First-principles data

With r²SCAN on HSE06 geometries, we obtain for the Nb–N complex (Nb(Zr)–N(O)) in m-zirconium(IV) oxide (charge -1, spin 1/2, on the O site with 4 Zr at a mean 2.21 Å, about C1 symmetry, nucleus: O with 3 Zr at 2.16 to 2.26 Å and 1 Nb at 2.20 Å, 2.2 Å from the atom with the most spin) a ¹⁷O NQCC of -0.98 MHz and a net spin within the atom's Voronoi cell of 0.036 electrons.
With DD-PBE0 on HSE06 geometries, we obtain for the H–F complex (H(i)–F(O)) in alpha-quartz germanium(IV) oxide (charge +1, spin 1/2, about C1 symmetry, nucleus: O with 2 Ge at 1.77 to 1.78 Å, 2.42 Å from the atom with the most spin) (remark: this charge is never the stable one; the sign means little, as η is near 1) a ¹⁷O NQCC of 6.49 MHz.
With r²SCAN on HSE06 geometries, we obtain for the F–S complex (F(i)–S(O)) in quartz (silicon(IV) oxide) (P3_221, no. 154) (charge 0, spin 1/2, about C1 symmetry, nucleus: O with 2 Si at 1.61 to 1.62 Å, 3.19 Å from the atom with the most spin) a ¹⁷O NQCC of -5.20 MHz and a net spin within the atom's Voronoi cell of 0.014 electrons.
Calculations on a substitutional Cd impurity at the Mg site in MgO (magnesium monoxide) (charge +1, spin 1/2, about D2h symmetry, nucleus: O with 5 Mg at 2.03 to 2.12 Å and 1 Cd at 2.22 Å, 3.08 Å from the atom with the most spin, mean of 2 alike) with r²SCAN on HSE06 geometries yield a ¹⁷O NQCC of -0.77 MHz and a net spin within the atom's Voronoi cell of 0.000 electrons.
Calculations on Cl on O's site next to N on O's site in alpha-Al2O3 (R-3c) (charge +1, spin 1/2, about C1 symmetry, nucleus: O with 4 Al at 1.86 to 2.00 Å, 2.64 Å from the atom with the most spin) with r²SCAN on HSE06 geometries yield a ¹⁷O NQCC of 2.17 MHz and a net spin within the atom's Voronoi cell of 0.042 electrons.
With r²SCAN on HSE06 geometries, we obtain for the vacancy–La complex (V(O)–La(Hf)) in ordered Hf0.5Zr0.5O2 (Pc, no. 7) (polar orthorhombic phase, Hf and Zr in alternate (001) planes, charge -2, spin 1/2, on the O site with 2 Hf and 1 Zr at a mean 2.11 Å, about C1 symmetry, nucleus: O with 2 Zr at 2.04 to 2.12 Å and 1 Hf at 2.07 Å, 6.22 Å from the atom with the most spin) a ¹⁷O NQCC of 1.18 MHz and a net spin within the atom's Voronoi cell of 0.043 electrons.
Calculations on Lu on Hf's site next to Zr on Hf's site in monoclinic HfO2 (P21/c) (charge 0, spin 1/2, about C1 symmetry, nucleus: O with 3 Hf at 2.04 to 2.17 Å, 2.7 Å from the atom with the most spin) with r²SCAN on HSE06 geometries yield a ¹⁷O NQCC of -1.63 MHz and a net spin within the atom's Voronoi cell of 0.092 electrons.
With r²SCAN on HSE06 geometries, we obtain for a substitutional Zn impurity at the Ti site in tetragonal strontium titanium trioxide (charge -1, spin 1/2, about C1 symmetry, nucleus: O with 2 Ti at 1.89 to 2.08 Å and 3 Sr at 2.70 to 2.79 Å, 5.1 Å from the atom with the most spin) (remark: this charge is never the stable one; some of the distortion may be the host's own; the sign means little, as η is near 1) a ¹⁷O NQCC of 1.13 MHz.
Calculations on an oxygen divacancy (V(O)–V(O)) in zircon (ZrSiO4) (charge -1, spin 1/2, about C2 symmetry, nucleus: O with 1 Si at 1.61 Å and 2 Zr at 2.21 to 2.24 Å, 2.24 Å from the atom with the most spin, mean of 2 alike) with PBEsol on HSE06 geometries (remark: this charge is never the stable one; the sign means little, as η is near 1) yield a ¹⁷O NQCC of 2.53 MHz.
With r²SCAN on HSE06 geometries, we obtain for Fe on Ga's site next to Mg on Ga's site in beta-Ga2O3 (C2/m) (charge -1, spin 5/2, on the Ga site with 6 O at a mean 2.00 Å and the Ga site with 6 O at a mean 2.00 Å, about C1 symmetry, nucleus: O with 2 Ga at 1.84 to 1.97 Å, 1 Fe at 2.07 Å and 1 Mg at 2.14 Å, 2.07 Å from the atom with the most spin) (remark: the sign means little, as η is near 1) a ¹⁷O NQCC of -3.30 MHz.
With r²SCAN on HSE06 geometries, we obtain for the O–O complex (O(i)–O(i)) in C-type yttrium sesquioxide (charge -1, spin 1/2, about C1 symmetry, nucleus: O with 1 O at 2.22 Å and 4 Y at 2.26 to 2.39 Å, part of the defect and with the most spin) (remark: this charge is never the stable one) a ¹⁷O NQCC of -9.98 MHz and a net spin within the atom's Voronoi cell of 0.534 electrons.
With r²SCAN on HSE06 geometries, we obtain for a substitutional Os impurity at the In site in c-diindium trioxide (charge +2, spin 3/2, on the In site with 6 O at a mean 2.18 Å, about S6 symmetry, nucleus: O with 4 In at 2.16 to 2.21 Å, 4.49 Å from the atom with the most spin, mean of 6 alike) a ¹⁷O NQCC of 0.94 MHz and a net spin within the atom's Voronoi cell of 0.004 electrons.
With r²SCAN on HSE06 geometries, we obtain for Al on La's site next to Sr on La's site in hexagonal La2O3 (P-3m1) (charge 0, spin 1/2, about C1 symmetry, nucleus: O with 5 La at 2.63 to 2.79 Å and 3 O at 2.74 to 2.98 Å, with the most spin) (remark: a lower, rearranged state exists) a ¹⁷O NQCC of -13.1 MHz and a net spin within the atom's Voronoi cell of 0.745 electrons.
Calculations on the N–N complex (N(O)–N(O)) in hafnon (hafnium(IV) silicate) (charge -1, spin 1/2, about C1 symmetry, nucleus: O with 1 Si at 1.62 Å and 2 Hf at 2.18 to 2.23 Å, 2.85 Å from the atom with the most spin) with DD-PBE0 on HSE06 geometries (remark: this charge is never the stable one; the sign means little, as η is near 1) yield a ¹⁷O NQCC of 2.69 MHz.